Computed values

According to PBE+D3(BJ), cinnabar (HgS) (-3% equibiaxial strain in (0001)) has a reciprocal of the direction-averaged inverse hole effective mass of 1.427 m₀, a strain energy E_s of 5.761 meV per atom and a mean biaxial stress (tension positive) of -1.331 GPa. According to GGA-PBE, ordered ZnSe0.75Te0.25 (Cm) has a reciprocal of the direction-averaged inverse hole effective mass of 0.258 m₀. According to GGA-PBEsol, Cs2LiIrC6N6 (Fm-3m) has a reciprocal of the direction-averaged inverse hole effective mass of 2.155 m₀. At the GGA-PBEsol level, Zn2HfSnO6 (R3) (-2.4% biaxial strain in the (11-20) plane) (remark: doubtful) shows a reciprocal of the direction-averaged inverse hole effective mass of 4.347 m₀. At the PBE+D3(BJ) level, LuCsS2O8 (C2/m) (+1.5% equibiaxial strain in (100)) (remark: doubtful) shows a reciprocal of the direction-averaged inverse hole effective mass of 4.037 m₀. At the GGA-PBE level, CaAl2TiO6 (R32) (remark: doubtful) shows a reciprocal of the direction-averaged inverse hole effective mass of 1.021 m₀. At the GGA-PBE level, NbScO4 (P-4m2) shows a reciprocal of the direction-averaged inverse hole effective mass of 1.404 m₀. At the r²SCAN+rVV10 level, PbMgO3 (R3c) (remark: doubtful) shows a reciprocal of the direction-averaged inverse hole effective mass of 1.841 m₀. At the rVV10 level, Sn4Ge4Te9S3 (P1) (-1.5% uniaxial strain along [100]) (remark: doubtful: the gap is so narrow that the bands may be inverted) shows a reciprocal of the direction-averaged inverse hole effective mass of 0.670 m₀. At the optB88-vdW level, AlYN2 (P3m1) shows a reciprocal of the direction-averaged inverse hole effective mass of 1.710 m₀, a Voigt–Reuss–Hill shear modulus of 40.25 GPa, an E_Hill of 109.4 GPa, a single-crystal elastic constant C11 of 192.3 GPa and a single-crystal elastic constant C12 of 81.03 GPa. According to GGA-PBE, SnMg2GeO6 (R3) (under uniaxial strain of +2% in the [11-20] direction) (remark: doubtful) has a reciprocal of the direction-averaged inverse hole effective mass of 1.932 m₀. According to GGA-PBEsol, SnSiO4 (P63mc) (on the lattice of SiGeO4) (remark: doubtful) has a reciprocal of the direction-averaged inverse hole effective mass of 3.168 m₀.